HSE06-D3(BJ)//r²SCAN+rVV10 predicts that the etch step (*Si)3SiBr + Cl(g) → Si-Cl-Si, with the radical bridging the two atoms whose bond has parted (Cl• breaking the Si-Si back bond) on Si(111) with every top Si atom bearing a single Br (A = 1.15 nm² per surface cell) (remark: this method missed its lab check on barriers; a higher saddle may lie on the way; a lower path may exist; any barrier to the etchant's arrival is left out; semilocal DFT tends to lower or remove radicals' barriers; the saddle covers only a later part of the step; without the halogen atom's spin-orbit coupling) has a transition-state energy relative to the separated reactants of 0.66 eV.
r²SCAN + T-matrix and Boltzmann transport predicts that Br on O's site in wurtzite ZnO [P63mc] (charge +1, no free-carrier scattering, averaged over directions) (remark: this method missed its lab check on dopants that give free carriers; the defect's scattering is probably a little low) has a k_L (300 K, defect conc. 1e17 cm⁻³) of 48.0 W m⁻¹ K⁻¹, a κ_L at 300 K with 1 × 10¹⁸ defects/cm³ of 47.6 W m⁻¹ K⁻¹, a phonon thermal conductivity at 300 K and a defect density of 1 × 10¹⁹ cm⁻³ of 43.8 W m⁻¹ K⁻¹, a lattice thermal conductivity (LTC) with 1 × 10^20 defects/cm^3 at T = 300 K of 30.1 W m⁻¹ K⁻¹ and a κ_L at 300 K with 1 × 10²¹ defects/cm³ of 13.2 W m⁻¹ K⁻¹.
HSE06-D3(BJ)//r²SCAN+rVV10 gives the reaction Co* + NbCl5(g) → [1 Nb in Co's place, with 3 Cl adsorbed]* + CoCl2(g) at a top Co atom (originally bonded to 5 O) on adsorbate-free CoO(100) (A = 1.42 nm² per surface cell) (remark: not checked against measurements) a calculated reaction energy of the conversion reaction of -2.58 eV.
rev-vdW-DF2 predicts that the reaction Ru(Me-amd)2(CO)2* → Ru(Me-amd)(CO)2* + Me-amd* on Ru(0001) precovered with 15.7 Zn per nm² (1.59 nm² cell, Me-amd: N,N'-dimethylacetamidinate) (remark: DFT didn't follow the whole path) has a transition-state Ru–N bond length for the bond being broken of 2.10 Å, an imaginary frequency of the transition state (magnitude, rigid slab) of 52 cm⁻¹, a transition-state net Bader charge of the adsorbate of -0.20 e and an E_ZPE(TS) − E_ZPE(IS) of 0.00 eV.